Simulation summary

Calculations on Na5V3Cl12 (P-62m) with r2SCAN+U yield a mean Bader basin volume V_Bader of Na of 9.6 Å3, a mean Bader basin volume V_Bader of V of 10.7 Å3 and a mean Bader basin volume V_Bader of Cl of 29.4 Å3.
With r²SCAN, we obtain for AlIr₄La₂Si₃ (P4̄m2, no. 115) a mean Bader basin volume V_Bader of La of 19.4 Å3, a mean Bader basin volume V_Bader of Ir of 24.2 Å3, a mean Bader basin volume V_Bader of Al of 6.3 Å3 and a mean Bader basin volume V_Bader of Si of 12.0 Å3.
Calculations on AlRhSc (Imma, no. 74) with r²SCAN yield a mean Bader basin volume V_Bader of Sc of 11.5 Å3, a mean Bader basin volume V_Bader of Rh of 26.9 Å3 and a mean Bader basin volume V_Bader of Al of 11.2 Å3.
With r²SCAN, we obtain for RbFrAt₂O₆ (Pm, no. 6) a mean Bader basin volume V_Bader of Fr of 33.8 Å3, a mean Bader basin volume V_Bader of Rb of 25.5 Å3, a mean Bader basin volume V_Bader of At of 16.8 Å3 and a mean Bader basin volume V_Bader of O of 16.4 Å3.
With r²SCAN, we obtain for Rh2Ta9S6 (P-62m) a mean Bader basin volume V_Bader of Rh of 19.4 Å3, a mean Bader basin volume V_Bader of Ta of 14.7 Å3 and a mean Bader basin volume V_Bader of S of 22.3 Å3.
Calculations on AlGaCuLa (R3m, no. 160) with r²SCAN yield a mean Bader basin volume V_Bader of La of 25.1 Å3, a mean Bader basin volume V_Bader of Cu of 21.1 Å3, a mean Bader basin volume V_Bader of Ga of 22.1 Å3 and a mean Bader basin volume V_Bader of Al of 16.3 Å3.
With r²SCAN, we obtain for Au₉AgPd₂ (P4/mmm, no. 123) a mean Bader basin volume V_Bader of Pd of 15.4 Å3, a mean Bader basin volume V_Bader of Ag of 15.1 Å3 and a mean Bader basin volume V_Bader of Au of 17.6 Å3.
Calculations on SbF₃ (Pnma, no. 62) with r2SCAN+rVV10 yield a mean Bader basin volume V_Bader of Sb of 17.2 Å3 and a mean Bader basin volume V_Bader of F of 14.6 Å3.
With r²SCAN, we obtain for BaCaAs2O7 (P-1) a mean Bader basin volume V_Bader of Ba of 24.4 Å3, a mean Bader basin volume V_Bader of Ca of 12.1 Å3, a mean Bader basin volume V_Bader of As of 7.8 Å3 and a mean Bader basin volume V_Bader of O of 16.2 Å3.
With r²SCAN, we obtain for Sr₂BaF₆ (I4/mmm, no. 139) a mean Bader basin volume V_Bader of Ba of 23.5 Å3, a mean Bader basin volume V_Bader of Sr of 16.7 Å3 and a mean Bader basin volume V_Bader of F of 16.0 Å3.
With r²SCAN, we obtain for BiCuPd₆ (P4/mmm, no. 123) a mean Bader basin volume V_Bader of Pd of 16.0 Å3, a mean Bader basin volume V_Bader of Cu of 11.6 Å3 and a mean Bader basin volume V_Bader of Bi of 18.2 Å3.
Calculations on MnCr₂V₈ (C2/m, no. 12) with r²SCAN yield a mean Bader basin volume V_Bader of V of 11.9 Å3, a mean Bader basin volume V_Bader of Cr of 14.0 Å3 and a mean Bader basin volume V_Bader of Mn of 15.4 Å3.
Calculations on Ag₃Ni₂Y₂ (Cmmm, no. 65) with r²SCAN yield a mean Bader basin volume V_Bader of Y of 15.2 Å3, a mean Bader basin volume V_Bader of Ni of 18.1 Å3 and a mean Bader basin volume V_Bader of Ag of 21.8 Å3.
Calculations on TiHfGe₄ (Amm2, no. 38) with r²SCAN yield a mean Bader basin volume V_Bader of Hf of 14.1 Å3, a mean Bader basin volume V_Bader of Ti of 10.8 Å3 and a mean Bader basin volume V_Bader of Ge of 19.2 Å3.
With r²SCAN, we obtain for PtRh₂W (Ama2, no. 40) a mean Bader basin volume V_Bader of W of 12.9 Å3, a mean Bader basin volume V_Bader of Rh of 14.3 Å3 and a mean Bader basin volume V_Bader of Pt of 16.3 Å3.
With r²SCAN, we obtain for filled skutterudite Fe₄BaP₁₂ a mean Bader basin volume V_Bader of Ba of 19.4 Å3, a mean Bader basin volume V_Bader of Fe of 10.3 Å3 and a mean Bader basin volume V_Bader of P of 15.4 Å3.